Calculated properties

| Compound | Space group | Method | Calculated smallest direct gap [eV] |
|---|---|---|---|
| TiRb2Cl4Br2 | Imm2 | DFT-PBE | 1.585 |